r2SCAN meta-GGA run on amorphous InGaZnO4, O atom (bonded to 1 In, 2 Ga and 1 Zn at 1.90 to 2.25 Å), defect-free, quenched sample 3 (remark: such values missed their lab check; a learned potential made the glass) finished: nuclear quadrupole coupling constant C_Q of ¹⁷O = 3.35 MHz, EFG asymmetry parameter η = 0.24